First-principles data

MACE-MPA-0 (machine-learned potential) gives the (001) face of Pb4CdS5 (Immm) (10.3 Å film) a surface energy of 0.45 J/m2.
r2SCAN predicts that the (11-20) face of Hf4Sb2AsP (P-3m1) (3.8 Å film) has a surface energy of 1.04 J/m2.
PBEsol predicts that the (010) face of barium trisulfide (Aea2) (8.6 Å film) has a surface energy of 0.25 J/m2.
MACE-MPA-0 (machine-learned potential) gives the (110) surface of MgZrCo (Cmcm) (12.4 Å film) a surface energy of 1.53 J/m2.
LDA gives the (100) face of Sr2SnSb2 (P4/mbm) (16.4 Å film) (remark: doubtful: it includes the strain energy of another functional's geometry) a surface energy of 0.58 J/m2.
PBEsol predicts that the (001) surface of Ga2Al (P4/mmm) (18.4 Å film) has a surface energy of 0.56 J/m2.
HSE06 predicts that the (010) surface of MoAs2 (C2/m) (4.9 Å film) (remark: doubtful: it includes the strain energy of another functional's geometry) has a surface energy of 1.63 J/m2.
SevenNet-0 (machine-learned potential) predicts that the (100) surface of RbSr2TaO5 (Immm) (8.0 Å film) has a surface energy of 0.65 J/m2.
r2SCAN gives the (100) face of RuCo4Ni2 (I4mm) (5.0 Å film) (remark: doubtful: the cells may differ in a second way, such as a distortion that only some of them made, so their differences needn't come from the stated change) a surface energy of 2.37 J/m2.
PBEsol gives the (10-11) face of mu-Ta6Ni7 (8.2 Å film) a surface energy of 3.04 J/m2.
HSE06 predicts that the (10-10) face of AuBi2Sb (R-3m) (5.0 Å film) (remark: doubtful: it includes the strain energy of another functional's geometry) has a surface energy of 0.21 J/m2.
LDA gives the (10-10) surface of YbZnPb (P63mc) (4.1 Å film) (remark: doubtful: it includes the strain energy of another functional's geometry) a surface energy of 1.08 J/m2.
HSEsol predicts that the (100) face of BaAg2BiAs (P4/nmm) (4.7 Å film) (remark: doubtful: it includes the strain energy of another functional's geometry) has a surface energy of 0.67 J/m2.
LDA gives the (100) face of ZrAsS (Immm) (8.9 Å film) (remark: doubtful: it includes the strain energy of another functional's geometry) a surface energy of 1.39 J/m2.
r2SCAN+SOC gives the (010) face of TaRh6Pt5 (Cmmm) (5.8 Å film) (remark: doubtful: it includes the strain energy of another functional's geometry) a surface energy of 2.20 J/m2.
r2SCAN predicts that the (11-20) surface of AlP3 (R-3m) (10.6 Å film) has a surface energy of 0.77 J/m2.
PET-OMat-S (machine-learned potential) gives the (100) face of AlBAs2 (P-4m2) (16.4 Å film) a surface energy of 0.68 J/m2.
PBEsol predicts that the (10-10) surface of NbCrP (P-62m) (11.0 Å film) has a surface energy of 2.68 J/m2.
r2SCAN gives the (11-20) face of SrMgZn2Si2 (P-3m1) (8.4 Å film) a surface energy of 0.74 J/m2.
MACE-MPA-0 (machine-learned potential) gives the (10-10) surface of Sr3InO (P63/mmc) (12.6 Å film) a surface energy of 0.49 J/m2.
PBEsol gives the (010) face of Pt5PdGe2Si (Amm2) (22.8 Å film) a surface energy of 1.49 J/m2.
PBEsol gives the (110) surface of AlN (P42/mnm) (9.4 Å film) a surface energy of 2.48 J/m2.
SOGGA gives the (001) face of Mg5In2Sn2 (C2/m) (12.4 Å film) (remark: doubtful: it includes the strain energy of another functional's geometry) a surface energy of 0.70 J/m2.
r2SCAN+SOC predicts that the (100) surface of BaPt2GeBi (P21/m) (9.5 Å film) has a surface energy of 0.59 J/m2.
optB88-vdW gives the (110) face of Ti4TaAl5 (P2/m) (10.3 Å film) (remark: doubtful: it includes the strain energy of another functional's geometry) a surface energy of 2.11 J/m2.
HISS gives the (11-20) face of Zr3N2 (R3m) (4.8 Å film) (remark: doubtful: it includes the strain energy of another functional's geometry) a surface energy of 2.31 J/m2.
PET-OMat-S (machine-learned potential) gives the (10-10) face of Ni2Cu7 (P-31m) (15.0 Å film) a surface energy of 1.93 J/m2.
BLYP predicts that the (100) surface of ZrPd6Au2 (C2/m) (4.2 Å film) (remark: doubtful: it includes the strain energy of another functional's geometry) has a surface energy of 1.04 J/m2.
r2SCAN predicts that the (001) face of Sr2NbN3 (C2/c) (18.7 Å film) has a surface energy of 0.97 J/m2.
PET-MAD-S 1.6 (machine-learned potential) predicts that the (100) face of Ga5PSb4 (Imm2) (4.2 Å film) has a surface energy of 0.48 J/m2.
mBEEF predicts that the (101) face of CaRuB (P4/nmm) (10.6 Å film) (remark: doubtful: it includes the strain energy of another functional's geometry) has a surface energy of 1.19 J/m2.
HSE06 predicts that the (001) surface of Pt5PdCu6 (P2/m) (6.5 Å film) (remark: doubtful: it includes the strain energy of another functional's geometry) has a surface energy of 1.44 J/m2.